Calculated properties

c-diindium trioxide, selenium incorporated on the oxygen sublattice, charge +1, spin 1/2, about C1 symmetry, nucleus: In with 6 O at 2.12 to 2.25 Å, 3.51 Å from the atom with the most spin; hybrid DFT (HSE06) (remark: this charge is never the stable one; the isotropic part lacks core polarization); smallest-magnitude principal value of the ¹¹⁵In hyperfine tensor: -52.0 MHz; intermediate-magnitude principal value of the ¹¹⁵In hyperfine tensor: -52.6 MHz; principal ¹¹⁵In hyperfine coupling constant of largest magnitude: -55.8 MHz